Rb2TlSbF6 [R3] by HSE06 hybrid DFT → calculated band gap 4.98 eV
chromium(III) sulfide (Cr2S3) [R-3c] by r²SCAN shifted to the HSE06 gap → refractive index at long wavelengths 3.26, electronic permittivity 10.6, refractive index at 589 nm 4.35, birefringence at long wavelengths 0.060, birefringence at 589 nm 0.569, onset of direct absorption at 1 per μm 1.81 eV
Ba5O4 [I4/m] by r²SCAN+rVV10 → reflectance (450 nm) 13 %, reflectance (550 nm) 11 %, reflectance (633 nm) 22 %, reflectance (650 nm) 25 %
Ba6AuZn5 [Cmmm] by r2SCAN meta-GGA → calculated band gap 0.00 eV
LiSrGaN2 [C2/m] by r2SCAN meta-GGA → nearest neighbours (Li–N) 1.92 Å, nearest neighbours (Ga–N) 1.93 Å, nearest neighbours (Sr–N) 2.60 Å
Ta2SnB [P63/mmc] by r2SCAN meta-GGA → unscreened plasma energy of free electrons 5.06 eV, least unscreened plasma energy over polarisations 4.07 eV, lowest plasmon 19.47 eV, sunlight absorbed by an opaque piece 46 %, daylight through a 10 nm film 34 %, width of hyperbolic range 0.00 eV
Ba2Ir3PdSb4 [P-4m2] by r2SCAN meta-GGA → states at Fermi level with spin-orbit coupling 0.56 per eV per atom
Na3Sc2InSe6 [C2/m] by r2SCAN meta-GGA → mean Bader charge (Na) 0.86 e, mean Bader charge (Sc) 1.83 e, mean Bader charge (In) 1.29 e, mean Bader charge (Se) -1.26 e
LaMg5Rh2 [Immm] by r2SCAN meta-GGA → states at the Fermi level per eV per atom of its element (La 5d) 0.78, states at the Fermi level per eV per atom of its element (La 4f) 0.092, states at the Fermi level per eV per atom of its element (Rh 4d) 0.33
ZnFeSnO4 [P4_122] by r²SCAN+U → mean Bader basin volume (Zn) 11.2 Å³, mean Bader basin volume (Fe) 9.3 Å³, mean Bader basin volume (Sn) 9.8 Å³, mean Bader basin volume (O) 13.0 Å³
K2Re3C2N2Se5 [P2_1/c] by r2SCAN meta-GGA → mean Bader basin volume (K) 23.0 Å³, mean Bader basin volume (Re) 14.1 Å³, mean Bader basin volume (C) 11.9 Å³, mean Bader basin volume (N) 23.2 Å³, mean Bader basin volume (Se) 33.4 Å³
TaV(PO4)3 [R3c] by r²SCAN+U → electrons per atom (filled shells, O 2p) 5.0, band centre from the valence band top (filled shells, O 2p) -4.15 eV